Rh8Al5Ga3 (P1) by GGA-PBEsol -> heat of formation -0.82 eV atom⁻¹
Cd5Hg7S12 (Pm, No. 6) by HSE -> computed VBM–CBM gap 1.11 eV
Ta3Mo (P21/m, No. 11) by HSE -> electronic density of states near the Fermi level (within about 0.2 eV) 0.737 states/eV per atom
MoPt(101) surface (P4/mmm, No. 123), 11.3 Å film by HSE (remark: doubtful: it includes the strain energy of another functional's geometry) -> surface formation energy 2.50 J/m2
Pb4CdS5(110) surface (I4, No. 79), 12.9 Å film by r²SCAN -> surface formation energy 0.26 J/m2
ZrTe, neutral tellurium vacancy in a sheet, 36-atom cell by HSE12s (remark: doubtful) -> electron affinity (EA) 3.84 eV
Sr2Pd4GeAs3 (P-4m2, No. 115), neutral palladium vacancy (site 3 of 3), 30-atom cell, from the pure elements by PET-OMat-S (machine-learned potential) -> energy of formation 1.24 eV
SbSeCl (P63mc), sheet, 3 layers by HSE06+D3 -> computed smallest valence-to-conduction band gap at the same k-point 0.642 eV
MgV2O6 (C2/m), Se substituting for V, 1 in 6 by DD-r2SCANH -> computed gap between the highest occupied and lowest unoccupied levels 2.603 eV, M_tot per cell 1 μB, maximum local spin moment 0.145 μB
Ge5Si2C (Cm), neutral Ge vacancy (site 2 of 5), 32-atom cell, from the pure elements by HSE (remark: doubtful: it includes the strain energy of another functional's geometry) -> energy of formation 2.44 eV
BaIn2Te4 (P4/nbm), (101) surface, 10.9 Å film by HSE -> computed VBM–CBM gap 1.81 eV
Ga2SiSe (I-42d, No. 122) by r2SCAN+rVV10 -> conduction-band effective mass 0.19 m₀
MgZrRuRh(110) surface (F-43m, No. 216), 6.7 Å film by SevenNet-0 (machine-learned potential) -> surface formation energy 1.76 J/m2
Ti6Al2O(0001) surface (P-3m1, No. 164), 9.3 Å film by SCAN+rVV10 (remark: doubtful: it includes the strain energy of another functional's geometry) -> surface formation energy 2.57 J/m2
Sr2Cu4GaSn3 (P-4m2, No. 115), neutral tin vacancy (4-fold site), 30-atom cell by r²SCAN -> average nearest-neighbor outward relaxation at the defect site -0.083 Å, displacement d_max of the most displaced host atom 0.187 Å
MgMnF4(110) surface (C2/c, No. 15), 9.2 Å film by WC -> maximum local spin moment 4.663 μB
Ba2UCoO6 (Fm-3m, No. 225), indium at the cobalt position, 1 in 4 by PBEsol+U (remark: doubtful) -> electronic density of states near the Fermi level (within about 0.4 eV) 0.000 states/eV per atom
Pb4AsI5(010) surface (C2/m, No. 12), 8.9 Å film by HSE -> computed smallest valence-to-conduction band gap at the same k-point 2.023 eV
MgLaGa2Al (I-4m2, No. 119), neutral magnesium vacancy, 25-atom cell, from the pure elements by r²SCAN -> energy of formation 0.98 eV
Mn2FePtNi2(110) surface (P4mm, No. 99), 3.8 Å film by PET-OMat-S (machine-learned potential) -> surface formation energy 1.89 J/m2
Cd4Zn3SeS6 (C2, No. 5), close pair by PET-MAD-S 1.6+D3(BJ) (machine-learned potential) -> pair interaction energy (negative = attractive) -0.011 eV
Sr6Ga9Al13Zn2 (C2), middle pair by r²SCAN -> shortest Zn–Zn distance 3.182 Å
BaMgAuGa2(100) surface (Imm2, No. 44), 8.9 Å film by GGA-PBEsol -> surface formation energy 0.89 J/m2
SrGaTaO5 (C2/c), (110) surface, 10.4 Å film by vdW-DF-cx -> electron affinity (EA) 2.27 eV
VPd11 (Cmmm, No. 65) by HSEsol -> computed VBM–CBM gap 0.00 eV
NaNiO2(010) surface (P21/c, No. 14), 9.0 Å film by GGA-PBEsol -> ionisation energy 3.71 eV
SrAg2GeSi(100) surface (I4mm, No. 107), 6.6 Å film by vdW-DF2 (remark: doubtful: it includes the strain energy of another functional's geometry) -> surface formation energy 0.73 J/m2
MnNi5AlGa (Fmm2, No. 42) by MGGAC -> electronic density of states near the Fermi level (within about 0.4 eV) 0.577 states/eV per atom, spin polarisation near the Fermi level -34.15 %, maximum local spin moment 3.795 μB
HfZr3MoC5 (R3m, No. 160), boron at the carbon position (site 3 of 5), 1 in 15 by r²SCAN -> electronic density of states near the Fermi level (within about 0.4 eV) 0.244 states/eV per atom
Zn3STe2 (Imm2) by Stillinger-Weber (force field) -> bulk modulus 84 GPa
WP2 (C2/m, No. 12), silver at the tungsten position, 1 in 12 by GGA-PBEsol -> electronic density of states near the Fermi level (within about 0.4 eV) 0.325 states/eV per atom
Pt5Ag3 (Cm) by GAM -> electronic density of states near the Fermi level (within about 0.4 eV) 0.773 states/eV per atom